Relaxed structures from a DFT study of Mn on Al's site at the 1/2⟨110⟩ 60° dislocation in Al (Fm-3m)

They can include metastable forms and reference structures, such as a clean host or a free molecule. Learned potentials proposed many of the starting structures, and made any amorphous part.

The defect in the dipole's cell (Al629Mn, net moment 1.4 μB), relaxed in PBEsol with the first 423 atoms held:
630
Lattice="43.3893 0 -0.7098 1.2841 27.7781 0.7352 0 0 8.5178" pbc="T T T"
Al 25.912 0.876 -0.267
Al 20.826 1.059 -0.305
Al 42.283 10.453 -0.291
Al 39.009 12.646 -0.262
Al 30.989 0.85 -0.162
Al 27.617 3.15 -0.191
Al 22.583 3.271 -0.233
Al 24.313 5.518 -0.17
Al 40.767 8.048 -0.192
Al 37.442 10.248 -0.186
Al 36.067 0.99 -0.058
Al 32.639 3.179 -0.118
Al 37.671 3.33 -0.068
Al 29.294 5.449 -0.14
Al 34.268 5.519 -0.109
Al 39.254 5.678 -0.104
Al 35.867 7.873 -0.133
Al 41.154 1.187 -0.003
Al 42.734 3.523 -0.03
Al 2.209 8.272 0.344
Al 3.698 10.674 0.251
Al 0.896 5.864 0.652
Al 35.736 26.431 0.666
Al 2.873 1.386 0.794
Al 4.491 3.717 0.83
Al 39.265 24.295 0.781
Al 44.328 24.488 0.819
Al 40.845 26.63 0.753
Al 41.233 19.77 0.943
Al 42.745 22.14 0.854
Al 8.019 1.49 0.991
Al 42.991 15.171 1.014
Al 39.718 17.365 1.043
Al 23.372 0.953 1.127
Al 18.273 1.177 1.109
Al 13.153 1.408 1.09
Al 9.747 3.768 1.118
Al 6.125 5.994 1.135
Al 41.42 12.756 1.096
Al 28.449 0.841 1.194
Al 25.104 3.194 1.203
Al 20.053 3.373 1.179
Al 14.944 3.61 1.175
Al 21.814 5.596 1.242
Al 43.195 8.152 1.166
Al 39.868 10.345 1.187
Al 33.527 0.907 1.316
Al 30.129 3.143 1.265
Al 35.153 3.246 1.332
Al 26.805 5.466 1.262
Al 31.78 5.468 1.298
Al 36.758 5.592 1.316
Al 16.768 5.804 1.251
Al 41.759 5.77 1.322
Al 11.492 6.012 1.274
Al 18.676 8.045 1.302
Al 38.322 7.954 1.264
Al 13.914 8.303 1.338
Al 38.609 1.086 1.392
Al 40.196 3.424 1.367
Al 9.278 8.399 1.398
Al 15.6 10.571 1.396
Al 10.841 10.766 1.463
Al 12.485 13.056 1.479
Al 14.131 15.335 1.505
Al 9.285 15.421 1.545
Al 15.8 17.611 1.541
Al 2.543 26.828 1.519
Al 4.59 8.361 1.597
Al 6.091 10.733 1.584
Al 7.673 13.087 1.55
Al 4.438 15.35 1.617
Al 1.169 17.57 1.647
Al 6.042 17.709 1.586
Al 10.927 17.733 1.557
Al 2.744 19.945 1.594
Al 12.593 20.028 1.586
Al 7.667 20.05 1.58
Al 4.342 22.299 1.57
Al 14.298 22.302 1.631
Al 9.317 22.37 1.6
Al 5.97 24.639 1.578
Al 7.621 26.969 1.622
Al 2.851 12.971 1.67
Al 16.026 24.549 1.694
Al 10.992 24.67 1.651
Al 12.698 26.944 1.728
Al 1.298 10.569 1.763
Al 17.784 26.762 1.766
Al 1.9 3.621 2.147
Al 38.295 26.529 2.14
Al 0.314 1.288 2.159
Al 3.465 5.945 2.217
Al 36.709 24.197 2.152
Al 41.802 24.394 2.223
Al 43.389 26.731 2.198
Al 5.437 1.463 2.298
Al 43.678 19.864 2.326
Al 40.24 22.048 2.268
Al 7.12 3.751 2.441
Al 43.83 12.869 2.449
Al 42.132 17.473 2.403
Al 20.826 1.059 2.534
Al 15.714 1.298 2.523
Al 10.59 1.477 2.476
Al 42.283 10.453 2.548
Al 40.58 15.061 2.495
Al 25.912 0.876 2.572
Al 27.617 3.15 2.649
Al 22.583 3.271 2.606
Al 17.508 3.488 2.596
Al 12.357 3.721 2.583
Al 40.767 8.048 2.648
Al 39.009 12.646 2.577
Al 30.989 0.85 2.677
Al 32.639 3.179 2.722
Al 29.294 5.449 2.7
Al 24.312 5.518 2.669
Al 34.268 5.519 2.73
Al 19.304 5.694 2.663
Al 39.254 5.678 2.736
Al 14.176 5.92 2.684
Al 8.78 6.023 2.666
Al 35.867 7.873 2.706
Al 16.274 8.166 2.736
Al 37.442 10.248 2.653
Al 36.067 0.99 2.781
Al 41.154 1.187 2.837
Al 37.671 3.33 2.771
Al 42.734 3.523 2.809
Al 11.592 8.408 2.785
Al 17.988 10.436 2.791
Al 13.221 10.698 2.846
Al 6.946 8.365 2.88
Al 8.466 10.761 2.934
Al 14.886 12.964 2.875
Al 10.078 13.096 2.929
Al 16.541 15.235 2.907
Al 11.711 15.399 2.942
Al 5.264 13.044 3.023
Al 6.861 15.402 2.995
Al 3.602 17.651 3.031
Al 8.484 17.739 2.988
Al 13.367 17.689 2.969
Al 5.204 20.01 3.003
Al 15.051 19.967 3.008
Al 10.131 20.057 3.002
Al 1.852 22.226 2.984
Al 6.83 22.35 3.002
Al 11.806 22.353 3.037
Al 3.457 24.572 2.968
Al 8.481 24.676 3.034
Al 5.082 26.911 2.983
Al 3.698 10.674 3.091
Al 2.017 15.271 3.087
Al 16.796 22.224 3.058
Al 18.557 24.448 3.121
Al 13.506 24.626 3.097
Al 10.161 26.978 3.105
Al 2.209 8.272 3.184
Al 20.337 26.644 3.191
Al 15.237 26.868 3.173
Al 0.896 5.864 3.491
Al 35.736 26.431 3.505
Al 2.873 1.386 3.633
Al 39.265 24.295 3.62
Al 40.845 26.63 3.592
Al 4.491 3.717 3.669
Al 42.745 22.14 3.694
Al 44.328 24.488 3.658
Al 8.019 1.49 3.83
Al 41.233 19.77 3.782
Al 18.273 1.177 3.948
Al 13.153 1.408 3.929
Al 41.42 12.756 3.935
Al 42.991 15.171 3.853
Al 39.718 17.365 3.882
Al 28.449 0.841 4.033
Al 23.372 0.953 3.966
Al 25.104 3.194 4.042
Al 20.053 3.373 4.018
Al 14.944 3.61 4.014
Al 9.747 3.768 3.958
Al 6.125 5.994 3.974
Al 43.195 8.152 4.005
Al 39.868 10.345 4.027
Al 30.129 3.143 4.105
Al 26.805 5.466 4.102
Al 31.78 5.468 4.137
Al 21.814 5.596 4.082
Al 16.768 5.804 4.09
Al 11.492 6.012 4.114
Al 18.676 8.045 4.142
Al 38.322 7.954 4.104
Al 33.527 0.907 4.155
Al 38.609 1.086 4.231
Al 35.153 3.246 4.171
Al 40.196 3.424 4.206
Al 36.758 5.592 4.155
Al 41.759 5.77 4.161
Al 13.914 8.303 4.177
Al 9.278 8.399 4.238
Al 15.6 10.571 4.235
Al 10.841 10.766 4.302
Al 12.485 13.056 4.318
Al 14.131 15.335 4.344
Al 4.59 8.361 4.436
Al 6.091 10.733 4.423
Al 7.673 13.087 4.389
Al 9.285 15.421 4.384
Al 15.8 17.611 4.38
Al 6.042 17.709 4.425
Al 10.927 17.733 4.397
Al 2.744 19.945 4.433
Al 12.593 20.028 4.425
Al 7.667 20.05 4.419
Al 4.342 22.299 4.409
Al 9.317 22.37 4.44
Al 5.97 24.639 4.417
Al 2.543 26.828 4.358
Al 2.851 12.971 4.509
Al 4.438 15.35 4.456
Al 1.169 17.57 4.487
Al 14.298 22.302 4.47
Al 16.026 24.549 4.533
Al 10.992 24.67 4.49
Al 7.621 26.969 4.461
Al 1.298 10.569 4.602
Al 17.784 26.762 4.605
Al 12.698 26.944 4.567
Al 0.314 1.288 4.998
Al 1.9 3.621 4.986
Al 36.709 24.197 4.991
Al 38.295 26.529 4.98
Al 43.389 26.731 5.037
Al 5.437 1.463 5.137
Al 3.465 5.945 5.056
Al 40.24 22.048 5.107
Al 41.802 24.394 5.062
Al 42.132 17.473 5.243
Al 43.678 19.864 5.165
Al 10.59 1.477 5.316
Al 7.12 3.751 5.281
Al 43.83 12.869 5.289
Al 40.58 15.061 5.334
Al 25.912 0.876 5.411
Al 20.826 1.059 5.374
Al 15.714 1.298 5.362
Al 22.583 3.271 5.445
Al 17.508 3.488 5.436
Al 12.357 3.721 5.422
Al 42.283 10.453 5.387
Al 39.009 12.646 5.417
Al 30.989 0.85 5.516
Al 27.617 3.15 5.488
Al 29.294 5.449 5.539
Al 24.312 5.518 5.508
Al 19.304 5.694 5.502
Al 14.176 5.92 5.523
Al 8.78 6.023 5.506
Al 35.867 7.873 5.545
Al 40.767 8.048 5.487
Al 37.442 10.248 5.493
Al 36.067 0.99 5.62
Al 32.639 3.179 5.561
Al 37.671 3.33 5.61
Al 42.734 3.523 5.648
Al 34.268 5.519 5.57
Al 39.254 5.678 5.575
Al 16.274 8.166 5.576
Al 11.592 8.408 5.624
Al 17.988 10.436 5.63
Al 41.154 1.187 5.676
Al 6.946 8.365 5.72
Al 13.221 10.698 5.685
Al 14.886 12.964 5.714
Al 16.541 15.235 5.746
Al 8.466 10.761 5.773
Al 10.078 13.096 5.768
Al 6.861 15.402 5.835
Al 11.711 15.399 5.781
Al 8.484 17.739 5.827
Al 13.367 17.689 5.809
Al 5.204 20.01 5.842
Al 15.051 19.967 5.847
Al 10.131 20.057 5.841
Al 1.852 22.226 5.823
Al 6.83 22.35 5.841
Al 3.457 24.572 5.807
Al 5.082 26.911 5.823
Al 3.698 10.674 5.93
Al 5.264 13.044 5.863
Al 2.017 15.271 5.926
Al 3.602 17.651 5.871
Al 16.796 22.224 5.897
Al 11.806 22.353 5.877
Al 13.506 24.626 5.936
Al 8.481 24.676 5.873
Al 10.161 26.978 5.945
Al 2.209 8.272 6.023
Al 18.557 24.448 5.96
Al 20.337 26.644 6.031
Al 15.237 26.868 6.012
Al 0.896 5.864 6.33
Al 35.736 26.431 6.344
Al 40.845 26.63 6.432
Al 2.873 1.386 6.472
Al 4.491 3.717 6.508
Al 42.745 22.14 6.533
Al 39.265 24.295 6.459
Al 44.328 24.488 6.497
Al 41.233 19.77 6.622
Al 8.019 1.49 6.669
Al 42.991 15.171 6.692
Al 39.718 17.365 6.722
Al 23.372 0.953 6.806
Al 18.273 1.177 6.787
Al 13.153 1.408 6.769
Al 9.747 3.768 6.797
Al 6.125 5.994 6.814
Al 43.195 8.152 6.845
Al 41.42 12.756 6.775
Al 28.449 0.841 6.873
Al 30.129 3.143 6.944
Al 25.104 3.194 6.882
Al 20.053 3.373 6.858
Al 14.944 3.61 6.853
Al 26.805 5.466 6.941
Al 21.814 5.596 6.921
Al 16.768 5.804 6.929
Al 38.322 7.954 6.943
Al 39.868 10.345 6.866
Al 33.527 0.907 6.995
Al 35.153 3.246 7.01
Al 40.196 3.424 7.046
Al 31.78 5.468 6.976
Al 36.758 5.592 6.995
Al 41.759 5.77 7
Al 11.493 6.012 6.953
Al 18.676 8.045 6.981
Al 13.914 8.303 7.016
Al 38.609 1.086 7.071
Al 9.278 8.399 7.077
Al 15.6 10.571 7.074
Al 10.841 10.766 7.142
Al 7.673 13.087 7.228
Al 12.485 13.056 7.157
Al 14.131 15.335 7.183
Al 9.285 15.421 7.223
Al 15.8 17.611 7.219
Al 10.927 17.733 7.236
Al 4.342 22.299 7.248
Al 2.543 26.828 7.197
Al 4.59 8.361 7.275
Al 6.091 10.733 7.262
Al 2.851 12.971 7.348
Al 4.438 15.35 7.295
Al 1.169 17.57 7.326
Al 6.042 17.709 7.265
Al 2.744 19.945 7.273
Al 12.593 20.028 7.264
Al 7.667 20.05 7.258
Al 14.298 22.302 7.31
Al 9.317 22.37 7.279
Al 5.97 24.639 7.256
Al 10.992 24.67 7.33
Al 7.621 26.969 7.301
Al 1.298 10.569 7.442
Al 16.026 24.549 7.372
Al 17.784 26.762 7.445
Al 12.698 26.944 7.406
Al 0.314 1.288 7.838
Al 1.9 3.621 7.826
Al 36.709 24.197 7.831
Al 38.295 26.529 7.819
Al 3.465 5.945 7.895
Al 40.24 22.048 7.947
Al 41.802 24.394 7.901
Al 43.389 26.731 7.876
Al 5.437 1.463 7.977
Al 43.678 19.864 8.005
Al 7.12 3.751 8.12
Al 43.83 12.869 8.128
Al 42.132 17.473 8.082
Al 15.714 1.298 8.202
Al 10.59 1.477 8.155
Al 40.58 15.061 8.174
Al 17.508 3.488 8.275
Al 12.357 3.721 8.262
Al 19.304 5.694 8.341
Al 8.78 6.023 8.345
Al 14.176 5.92 8.362
Al 16.274 8.166 8.415
Al 11.592 8.408 8.464
Al 17.988 10.436 8.47
Al 13.221 10.698 8.524
Al 6.946 8.365 8.559
Al 8.466 10.761 8.613
Al 14.886 12.964 8.553
Al 10.078 13.096 8.607
Al 16.541 15.235 8.586
Al 11.711 15.399 8.621
Al 13.367 17.689 8.648
Al 3.457 24.572 8.647
Al 5.264 13.044 8.702
Al 6.861 15.402 8.674
Al 3.602 17.651 8.71
Al 8.484 17.739 8.667
Al 5.204 20.01 8.681
Al 15.051 19.967 8.687
Al 10.131 20.057 8.68
Al 1.852 22.226 8.663
Al 16.796 22.224 8.737
Al 6.83 22.35 8.681
Al 11.806 22.353 8.716
Al 8.481 24.676 8.713
Al 5.082 26.911 8.662
Al 2.017 15.271 8.766
Al 18.557 24.448 8.8
Al 13.506 24.626 8.776
Al 10.161 26.978 8.784
Al 20.337 26.644 8.87
Al 15.237 26.868 8.852
Al 34.183 12.46 -0.156
Al 26.022 7.796 -0.126
Al 30.943 7.769 -0.119
Al 21.112 7.945 -0.125
Al 27.687 10.111 -0.097
Al 32.568 10.109 -0.125
Al 22.82 10.224 -0.079
Al 29.328 12.431 -0.084
Al 30.976 14.699 -0.093
Al 24.496 12.507 -0.044
Al 26.183 14.85 -0.022
Al 29.322 19.311 0.049
Al 27.069 21.746 0.185
Al 32.458 21.81 0.338
Al 28.836 24.024 0.34
Al 23.661 24.218 0.283
Al 25.46 26.409 0.374
Al 30.579 26.319 0.473
Al 34.112 24.093 0.64
Al 37.712 21.954 0.81
Al 38.17 14.95 1.141
Al 36.391 19.548 1.112
Al 36.596 12.547 1.214
Al 34.9 17.145 1.211
Al 28.479 7.765 1.296
Al 33.406 7.808 1.298
Al 23.564 7.861 1.291
Al 25.254 10.143 1.329
Al 30.123 10.087 1.31
Al 35.008 10.165 1.27
Al 31.76 12.409 1.306
Al 28.524 14.796 1.324
Al 33.359 14.762 1.28
Al 30.088 17.032 1.321
Al 20.395 10.323 1.353
Al 26.91 12.466 1.352
Al 22.078 12.6 1.391
Al 17.281 12.84 1.433
Al 23.76 14.878 1.419
Al 25.471 17.12 1.386
Al 31.639 19.428 1.41
Al 18.946 15.116 1.466
Al 20.645 17.389 1.507
Al 27.053 19.319 1.456
Al 22.35 19.668 1.567
Al 17.506 19.879 1.587
Al 29.797 21.773 1.62
Al 24.399 21.915 1.626
Al 19.302 22.125 1.639
Al 26.253 24.084 1.716
Al 21.099 24.336 1.704
Al 28.018 26.339 1.823
Al 22.898 26.525 1.778
Al 31.471 24.054 1.866
Al 33.165 26.35 2.005
Al 35.142 21.869 2.096
Al 38.802 19.666 2.422
Al 37.308 17.25 2.537
Al 35.759 14.85 2.634
Al 26.019 7.794 2.714
Al 30.941 7.774 2.72
Al 21.111 7.943 2.714
Al 27.686 10.094 2.738
Al 32.565 10.11 2.717
Al 29.324 12.416 2.748
Al 34.175 12.465 2.684
Al 30.917 14.741 2.74
Al 27.785 17.034 2.743
Al 32.49 17.076 2.71
Al 34.007 19.448 2.695
Al 22.815 10.215 2.758
Al 24.482 12.486 2.792
Al 19.676 12.714 2.832
Al 26.126 14.754 2.828
Al 21.344 14.992 2.863
Al 23.049 17.263 2.895
Al 18.23 17.507 2.947
Al 29.339 19.429 2.908
Al 24.748 19.508 2.941
Al 19.948 19.774 3
Al 27.077 21.762 3.026
Al 21.835 22.019 3.05
Al 23.666 24.212 3.127
Al 32.483 21.822 3.176
Al 28.842 24.038 3.178
Al 25.461 26.406 3.213
Al 30.583 26.32 3.312
Al 34.117 24.099 3.479
Al 37.71 21.954 3.65
Al 38.171 14.95 3.981
Al 34.897 17.141 4.049
Al 36.392 19.547 3.952
Al 28.479 7.769 4.138
Al 33.406 7.808 4.137
Al 23.561 7.856 4.131
Al 35.008 10.167 4.108
Al 31.747 12.426 4.144
Al 36.594 12.547 4.052
Al 33.335 14.772 4.115
Al 25.248 10.136 4.17
Al 30.122 10.093 4.15
Al 20.394 10.319 4.193
Al 26.905 12.418 4.197
Al 22.074 12.594 4.233
Al 28.517 14.753 4.214
Al 30.099 17.07 4.214
Al 31.673 19.443 4.249
Al 17.284 12.841 4.272
Al 23.727 14.86 4.261
Al 18.949 15.118 4.307
Al 25.439 17.103 4.278
Al 20.651 17.39 4.346
Al 27.048 19.343 4.341
Al 22.372 19.662 4.404
Al 17.506 19.88 4.425
Al 29.819 21.796 4.466
Al 24.419 21.889 4.459
Al 19.304 22.125 4.478
Al 21.101 24.335 4.543
Al 26.254 24.076 4.56
Al 22.896 26.526 4.617
Al 31.485 24.06 4.707
Al 28.018 26.333 4.664
Al 33.169 26.354 4.845
Al 35.142 21.872 4.937
Al 38.801 19.665 5.262
Al 37.307 17.249 5.375
Al 34.173 12.467 5.522
Al 35.758 14.849 5.467
Al 34.016 19.451 5.54
Al 26.019 7.793 5.554
Al 30.94 7.772 5.559
Al 21.111 7.943 5.553
Al 27.686 10.091 5.585
Al 32.566 10.11 5.551
Al 22.815 10.216 5.602
Al 29.326 12.412 5.598
Al 24.482 12.485 5.635
Al 30.914 14.748 5.604
Al 26.125 14.751 5.645
Al 32.497 17.075 5.556
Al 19.676 12.715 5.672
Al 21.346 14.994 5.71
Al 23.051 17.263 5.746
Al 29.341 19.426 5.713
Al 27.767 17.045 5.759
Al 18.229 17.508 5.786
Al 24.744 19.515 5.819
Al 19.949 19.773 5.833
Al 27.08 21.75 5.878
Al 21.83 22.023 5.888
Al 32.468 21.808 6.02
Al 28.848 24.028 6.023
Al 23.666 24.215 5.958
Al 25.461 26.407 6.053
Al 30.584 26.32 6.152
Al 34.111 24.095 6.319
Al 37.712 21.954 6.491
Al 38.17 14.951 6.819
Al 36.397 19.548 6.794
Al 35.008 10.165 6.947
Al 36.596 12.548 6.891
Al 34.904 17.144 6.888
Al 28.479 7.764 6.978
Al 33.406 7.808 6.976
Al 23.565 7.86 6.971
Al 25.254 10.141 7.012
Al 30.123 10.084 6.992
Al 20.396 10.322 7.033
Al 31.759 12.409 6.981
Al 26.91 12.46 7.041
Al 33.357 14.765 6.95
Al 22.079 12.601 7.075
Al 17.281 12.84 7.111
Al 28.524 14.792 7.098
Al 23.761 14.876 7.105
Al 18.947 15.116 7.149
Al 30.082 17.047 7.1
Al 31.646 19.423 7.091
Al 25.463 17.125 7.173
Al 20.646 17.388 7.186
Al 27.049 19.308 7.23
Al 22.349 19.671 7.24
Al 17.506 19.879 7.264
Al 29.776 21.747 7.323
Al 24.397 21.92 7.293
Al 19.301 22.126 7.316
Al 26.258 24.079 7.398
Al 21.098 24.338 7.382
Al 31.462 24.047 7.541
Al 28.019 26.337 7.504
Al 22.897 26.525 7.456
Al 33.161 26.346 7.685
Al 35.131 21.866 7.775
Al 38.804 19.666 8.102
Al 37.31 17.25 8.215
Al 35.761 14.848 8.309
Al 32.5 17.06 8.392
Al 33.998 19.445 8.376
Al 19.676 12.718 8.511
Al 21.359 14.998 8.546
Mn 27.793 17.041 8.499
Al 23.051 17.278 8.581
Al 18.227 17.508 8.626
Al 24.7 19.57 8.644
Al 19.945 19.776 8.676
Al 21.824 22.027 8.728
